DFT results

Crystal	Symmetry	System	expt.	Theory	Remark	Result
Al₂CuIr	P4/mmm, no. 123	-	-	PBE	-	lowest zone-center optical phonon frequency (negative if imaginary) 113.5 cm^-1
cubic BaTiO3	Pm-3m	-	-	AM05+SOC	doubtful: it includes the strain energy of another functional's geometry	E − E(R3m) 8.10 meV atom⁻¹
Bi₂SbS₃	P-3m1, no. 164	P = 1.5 GPa	-	LDA	-	cell volume per atom 22 A^3/atom
GeSc₂Se₂Te₂	R-3m, no. 166	-	-	r2SCAN+rVV10	-	DOS within ~0.2 eV of EF 0.686 states/eV per atom
PbZnSeTe	R3m	-	-	PBE	-	cell volume per atom 27 A^3/atom
AlGa₂InO₆	R3, no. 146	shear strain of +2.25% between the [0001] and [11-20] directions	-	SCAN	-	calculated lowest direct bandgap 3.489 eV
B20 cobalt monosilicide	P2₁3, no. 198	-	-	PBEsol	-	cell volume per atom 11 A^3/atom
SnGeO₄	Cmmm, no. 65	uniaxially strained by +2.4% along [010], zero transverse strain	-	GW (G0W0@PBE)	-	calculated bandgap 2.4 eV
SiSn	R-3m, no. 166	-	-	PBEsol	without LO-TO splitting	highest-frequency Γ mode without LO–TO splitting 446 cm^-1
stishovite (SiO2)	P42/mnm	-	SiO2 (amorphous, fused quartz): static permittivity 3.9 (at 1 MHz)	r2SCAN	-	low-frequency dielectric constant 11
SnZrPb₂O₆	Pmm2, no. 25	-	-	SevenNet-l3i5 (machine-learned potential)	-	cell volume per atom 15 A^3/atom
zinc blende SiGe	-	-	-	PBE	-	cell volume per atom 22 A^3/atom
AlBN₂	P3m1, no. 156	(0001)-plane biaxial strain: -0.8%	-	PBEsol	-	cell volume per atom 8 A^3/atom
Cu2SnS3	Cm	+2% uniaxial strain along [100]	unstrained Cu2SnS3 (cubic, F-43m): density 4.69 g/cm³ (X-ray density)	r2SCAN	-	cell length a 6.797 angstrom; lattice constant b 11.42 angstrom; c-axis lattice parameter 6.652 angstrom; ρ_calc 4.689 g/cc; average nearest-neighbor distance 2.309 angstrom; shortest S–neighbor distance in the first coordination shell 2.250 angstrom
NbBiLi₂O₆	R3, no. 146	-	-	revPBE	-	electron effective mass 0.77 m0
CuMo	R-3m, no. 166	using the NbCu cell parameters	-	PBE	-	calculated bandgap 0.0 eV